Simulation summary

Formula  Symmetry  System  Functional  Remark  Result  experimental value
Nb-W-Mo compound Nb₂WMo₄  Fmm2  at 2 GPa  r2SCAN  -  volume 16.2 Å³/atom  -
iron telluride (Fe₂Te)  C2/m  -  PET-OMat-S (machine-learned potential)  -  shear modulus (Hill average) 24.15 GPa; Young's modulus (Hill average) 64.45 GPa; Poisson's ratio (Hill average) 0.334; longitudinal speed of sound in a polycrystal 3.517 km/s; transverse speed of sound in a polycrystal 1.754 km/s; elastic Debye temperature 228.4 K  -
D019 Mn₃Ga  P6₃/mmc  at 4 GPa  PBEsol+DMFT  not the ground state  largest lasting moment of a d shell in the paramagnet 3.044 μB; largest instantaneous moment of a d shell 3.343 μB  -
SiO₂  P2₁  -  HSE06+BSE  -  binding energy of the lowest direct exciton 1.423 eV; refractive index at 589 nm with excitons 1.507  SiO2 (amorphous): refractive index = 1.46 (glass); SiO2 (α-quartz, P3121): exciton binding energy = 0.6 eV (single crystal, approximate, absorption edge minus first exciton peak)
MoSi₄C₅  R3m  -  r2SCAN  -  energy of formation -0.12 eV/atom  -
ordered Cs₀.₅Rb₀.₅CaAs  P4mm  -  r2SCAN  -  energy of formation -1.05 eV/atom  -
Rb₄BeAsP  R3m  -  PBEsol  -  energy of formation -0.35 eV/atom  -
silver lithium indium telluride (AgLiIn₂Te₄)  P1  -  PET-OMat-S+D3(BJ) (machine-learned potential)  -  energy of formation -0.37 eV/atom  -